Calculated properties

a-HfO2/a-In3GaZn2O8 stack, Hf atom (bonded to 6 O at 2.04 to 2.24 Å and 1 Hf at 3.73 Å; 2.1 Å from the defect's centre; 6.0 Å into the amorphous HfO2 from the other interface) at an O vacancy (charge 0; 4.4 Å into the amorphous HfO2 from the interface) in a stack; HSE06 ΔSCF (remark: atoms' shifts narrowly missed their lab check; one small model of the interface; the frozen core made Hf's shifts 21% too large in test molecules); ΔBE(Hf 4f) vs. the interior mean of defect-free amorphous HfO2 -0.70 eV
a-SiO2 with an areal Si-CH3 density of 4.1 per nm², recoil ejection of Si(CH3)2 from the surface, outward normal recoil of the entire Si(CH3)2 group, E = 15.83 eV (2 Si-O bonds to the substrate, Si depth 2.64 Å from the topmost atom), 1.45 nm² lateral cell, 0 K, 1 trajectory, ejected fragment = kicked atoms + ligands carried along − any that split off; r2SCAN molecular dynamics (remark: a learned potential made the glass); rise of the departing fragment at 7.45 fs 0.53 Å; rise of the departing fragment at 15.94 fs 1.06 Å; rise of the departing fragment at 24.02 fs 1.51 Å; rise of the departing fragment at 35.1 fs 2.04 Å; rise of the departing fragment at 46.32 fs 2.54 Å; rise of the departing fragment at 57.96 fs 3.01 Å
(111) surface of silicon with every outermost atom terminated by a single hydrogen atom, etch step (*Si)SiI3 + I2(g) → *SiI + SiI4(g) (I2 breaking the last Si-Si back bond; once the site has reacted with 2 HI), in-plane cell area of 1.15 nm²; HSE06-D3(BJ)//r2SCAN+rVV10 (remark: not checked against measurements); ΔE_ads prior to reaction (< 0 when bound) -0.71 eV
AlN, Ca-on-Al substitution complexed with a Zn-on-Al substitution (Ca_Al–Zn_Al), lowest-energy configuration for each charge state; DD-r2SCAN (remark: not checked against measurements); lowest principal value of the defect elastic dipole, q = -1, Fermi energy at the valence-band maximum (expansion positive) 11.4 eV; middle of the three eigenvalues of the elastic dipole P, charge state q = -1, Fermi level pinned at the VBM, P > 0 for expansion 27.9 eV; maximum principal elastic dipole, charge -1, EF − E_VBM = 0 (positive for expansion) 28.0 eV
the aqueous cleavage of the Si-C bond of Si(OH)2-CH2 in the ring Si(OH)2CH2(SiH2CH2)2 (a cluster model of SiC or SiCO) by HF, 3 further explicit waters, etchant at 1 mol/L, associative path; LC-ωPBE-D3(BJ)/SMD//B3LYP-D4 (remark: this method missed its lab check; the change with temperature is unreliable; a lower path may exist); log10 of the reaction rate per bond in 1/s from the Eyring equation at 80 °C with 1 M etchant -15.7
tetragonal SrTiO3 (space group I4/mcm), Au on Ti's site, charge -2, spin 1/2, about C1 symmetry, nucleus: Au with 6 O at 2.09 to 2.33 Å, part of the defect and with the most spin; r2SCAN on HSE06 geometries (remark: this charge is never the stable one; some of the distortion may be the host's own); Voronoi spin population of the atom 0.515 electrons
CH3N(C)CHCHO adsorbed on the Co(0001) surface; optB88-vdW//rev-vdW-DF2 (remark: the same calculation in rev-vdW-DF2 missed its lab check); formation energy with CH4(g), NH3(g), H2O(g) and H2(g) as reference species 4.52 eV
wurtzite-type AlN with zinc substituted on 8.33% and hafnium on 8.33% of the cation sites, biaxially strained (-2%) (0001) film, single Al40Zn4Hf4N48 SQS, coherent polarization reversal through the layered hexagonal phase; GGA-PBEsol (remark: the same calculation in r2SCAN+rVV10 missed its lab check; real films switch at far lower fields); intrinsic Ec from the steepest slope of the path (forward) 38.0 MV/cm; Ec,int from the path's maximum slope, backward direction 37.7 MV/cm
amorphous ternary oxide containing gallium and zinc in a mole ratio of 1 to 1, O atom (neighbours Zn at 1.95 Å (which has 4 O), Ga at 1.97 Å (4 O), Zn at 2.00 Å (4 O), Ga at 2.01 Å (4 O); 2.06 Å from the defect) at an O vacancy (charge +2; the missing O was bonded to 1 Ga and 2 Zn; nearest metals Ga at 1.8 Å, Zn at 2.1 Å, Zn at 2.2 Å, Ga at 3.2 Å and Zn at 3.5 Å); r2SCAN with half a core hole (remark: such values missed their lab check; a learned potential made the glass); change in oxygen K-edge X-ray absorption onset energy from that of the same atom without the defect 1.16 eV; O K-edge absorption centroid shift relative to the same atom without the defect -0.04 eV
perovskite BaTiO3 with 2 N for O and 1 O vacancy in 8 formula units, lowest arrangement found, stress-free, space group P1, pseudocubic axes a ≤ b ≤ c, single domain at 0 K and fixed strain; LDA (remark: the same calculation in r2SCAN+rVV10 missed its lab check; the cell is polar, so this may be a frozen ferroelectric's response); large-signal permittivity along a over ±1 MV/cm 140; dielectric polarisation induced along a by a 1 MV cm⁻¹ field in the lower-permittivity sense 11.48 μC cm⁻²; a-axis stored energy density U at 1 MV/cm for the stiffer polarity 4.36 J/cm³; dielectric polarisation induced along a by a 1 MV cm⁻¹ field in the higher-permittivity sense 13.12 μC cm⁻²; energy storage density at 1 MV/cm along the a axis, in the softer sense 4.46 J/cm³
amorphous In-Ga-Zn oxide (In:Ga:Zn = 2:1:2), In atom (neighbours O at 2.12, 2.13, 2.14, 2.17 and 2.17 Å; nearest metal Zn at 2.97 Å; 5.96 Å from the defect) at an O vacancy holding one H (charge 0; as H on metal; the missing O was bonded to 1 In and 3 Zn; nearest metals Zn at 1.8 Å, Zn at 2.3 Å, Zn at 2.3 Å, In at 3.1 Å and Zn at 3.6 Å); r²SCAN (remark: a learned potential made the glass; this form is never the stable one in HSE06); s-like net spin within the atom's PAW radius 0.002 electrons; atomic p spin population (PAW sphere) 0.002 electrons; d-projected spin population within the atomic PAW sphere 0.001 electrons
Zn2SnO4 (P4122) with W on 6.25% of the Sn sites (7.7×10²⁰ cm⁻³), periodic array of neutral dopants, at the undoped r2SCAN lattice, no spin-orbit coupling; LAK on r2SCAN geometries (remark: the same calculation in HSE06 missed its lab check; dopant states pin the Fermi level, so the carrier count is an estimate); theoretical energy gap change due to doping, between the band edges of host character 0.067 eV